Calculated properties

BaSr$_{2}$PbO$_{5}$ (#111)
functional: DFT (PBEsol)
remark: doubtful: the cell and its end members may not have kept one structure
energy of mixing from Ba3PbO5 and Sr3PbO5 in the P-43m structure: 5.034 meV/atom